SevenNet-l3i5 (machine-learned potential) gives Rh substituting for In in chalcopyrite AgInS2 [I-42d] (1 in 8) a substitution energy E$_{sub}$ of 2.1 eV.